hybrid DFT (HSE06) run on sapphire (Al2O3), substitutional Co on the Al site, total magnetization (μB): 2 for q = 0, 3 for q = -1, metastable minimum for q = 0 (remark: a lower electronic state was found; such values missed their lab check) finished: full width at half maximum of the emission band at 0 K for electron capture at charge 0 = 0.76 eV, 0 K emission peak width (FWHM) for capture of a VBM hole by the -1 charge state = 0.69 eV
DFT (PBEsol) run on bare Ge(100), with buckled dimers (p(2×2)), band of the antisymmetric C-H stretch of CH2 bonded to C and N (the lower in wavenumber of 2 such; one mode per cell) at the reacting site after the step Hf(NEtMe)4 → Hf(NEtMe)3* + NEtMe*, 1.3 nm² cell (remark: another conformer than in r2SCAN+rVV10; the product may have lower forms) finished: average length of the stretching bonds = 1.113 Å
PBE0-D3(BJ)//ωB97X-D3(BJ) run on the product complex of the gas-phase reaction Hf(MeCp)2(CH3)2 + SiH(NH2)3 → HfH(MeCp)2(CH3) + Si(CH3)(NH2)3, singlet; second reactant: a molecular model of a hydride on nitride; surface modeled: silicon nitride (remark: not checked against measurements) finished: enthalpy at 298 K with respect to the infinitely separated reactants = -59.0 kJ/mol
PBEsol ΔSCF on r2SCAN+rVV10 geometries run on 0.5 ML O(3-fold hollow)/Mo(110)-(2×1), N atom (in C8H21N2Si; bonded to H, C and Si) of reacted SiH2(NHtBu)2 (split into C8H21N2Si (on O) and H (on Mo)), adsorbed at an areal density of 0.55/nm² (remark: not checked against measurements; other products may be lower) finished: core-level N 1s binding-energy shift (relative to N bonded to H, C and Si in gaseous SiH2(NHtBu)2, after adding the adsorbate-free surface's work function) = 0.06 eV